| Formula | Space group | Functional | Remark | Energy of mixing from FeAl and PdAl in the Pm-3m structure [meV/atom] |
|---|---|---|---|---|
| Fe2PdAl3 | P-3m1 | LDA | doubtful: it includes the strain energy of another functional's geometry | -5.599 |